At the RPBE//rev-vdW-DF2 level, the reaction CH2C(O)CHCC(CC)CC* → CH2C(O)CHCC(C)CC* + C* on Ru(10-11) shows an activation energy from the adsorbed reactant of 0.91 eV. At the PBEsol on r²SCAN geometries level, slip on (110) with slip vector [001] in AlRh [Pm$\bar{3}$m, #221] (remark: not checked against measurements) shows an unstable stacking-fault energy, relaxed only along the normal of 1518 mJ/m². At the PBEsol ΔSCF on r²SCAN+rVV10 geometries level, a surface Ta atom (bonded to 5 N, and to O of the adsorbate; 0.6 Å below the adsorbate-free surface's top heavy atom) beside intact adsorbed MeOH on bare cubic TaN(100), distorted (coverage 0.65 per nm²) (remark: its lab check passed, but had no case like this; the thin slab distorts; the surface is metastable, as it has a lower form; the slab is probably too thin, so it may be 0.4 eV off; its calibration, in a metal, may not carry over) shows a Ta 4f7/2 binding energy (referenced to the Fermi level, calibrated to one measured line) of 23.77 eV. At the vdW-DF2 level, atomic O adsorbed on bare ZrN(100) (coverage 0.73 per nm²) (remark: the same calculation in r2SCAN+rVV10 missed its lab check; a bond of the surface opens) shows an adsorption energy (negative if bound) of -6.74 eV and an adsorption energy with respect to 1/2 O$_2$(g) of -4.04 eV. At the DFT-r2SCAN level, an O atom (bonded to 1 Ga and 2 Zn at 1.79 to 1.92 Å) in amorphous phase of In-Ga-Zn-O with 1:3:2 cation stoichiometry (defect-free, quenched sample 3) (remark: such values missed their lab check; a learned potential made the glass) shows a ¹⁷O quadrupolar coupling constant C_Q of 4.60 MHz and an EFG asymmetry parameter η of 0.82. At the detailed balance with unit sticking on optB88-vdW//rev-vdW-DF2 level, W(110) with adsorbed N2H4 (remark: the same calculation in rev-vdW-DF2 missed its lab check on binding energies) shows a log10 k$_{des}$ (s⁻¹) at 200 °C of -1.1, a log10 k$_{des}$ (s⁻¹) at 300 °C of 2.0 and a log10 k$_{des}$ (s⁻¹) at 400 °C of 4.2. According to r²SCAN-D4//PBE0-D3(BJ), gaseous IrF5 has an energy of the quintet relative to the triplet of 2.6 kJ/mol and an energy of the broken-symmetry singlet relative to the triplet of 23.1 kJ/mol. At the PW6B95-D3(BJ)//ωB97X-D3(BJ) level, the gas-phase oxidative addition of CH$_3$OH to Ir(acac)(CO) to give IrH(CH$_3$O)(acac)(CO) (acac: acetylacetonate) (remark: the same calculation in ωB97M-V missed its lab check on transition metals' reaction enthalpies) shows an enthalpy change of the reaction at 298 K of -112.5 kJ/mol. At the HSE06 on r²SCAN+rVV10 geometries level, anatase TiO2 with 1 Be for Ti and 2 interstitial H in 16 formula units (lowest arrangement found, stress-free) (remark: the same calculation in r2SCAN+rVV10 missed its lab check; the rutile cell is partly reconstructed; the rutile cell can't hold a distortion that may lower it; these methods wrongly put other TiO2 phases below rutile) shows a relative energy (rutile = 0) of -50.0 meV per formula unit. According to PBE0-D3(BJ)//ωB97X-D3(BJ), gaseous AsH(NH2) (name: amidohydridoarsenic) (remark: not checked against measurements) has an IP_vert of 7.68 eV, an adiabatic IP of 7.46 eV, a vertical first electron affinity of 0.20 eV, an EA_adiab of 0.70 eV and a vertical electron detachment energy of the anion of 1.00 eV. At the LAK on r²SCAN geometries level, an O atom (bonded to 3 In; 3.08 Å from the defect) at an O vacancy holding one H (charge +1; as H on metal; the missing O was bonded to 3 In and 1 Zn; nearest metals In at 2.0 Å, In at 2.2 Å, Zn at 2.2 Å, In at 2.7 Å and In at 3.5 Å) in amorphous In-Ga-Zn oxide (In:Ga:Zn = 5:1:3) (remark: such values missed their lab check; a learned potential made the glass; the sign means little, as η is near 1) shows a ¹⁷O quadrupolar coupling constant C_Q of -2.43 MHz. According to DFT (LDA), rutile TiO2 with 1 Y for Ti and 1 Sb for Ti in 8 formula units (lowest arrangement found, stress-free, space group C2, the ideal rutile cell's axes a ≤ b, single domain at 0 K and fixed strain) (remark: the same calculation in r2SCAN+rVV10 missed its lab check; functionals disagree on whether it's polar; the cell is polar, so this may be a frozen ferroelectric's response; undoped rutile TiO2 comes out much too soft) has a secant permittivity along c between ±1 MV/cm of 126, an induced polarisation along the c axis at 1 MV/cm of 11.03 μC cm⁻² and an ESD at 1 MV/cm along c of 5.28 J/cm³.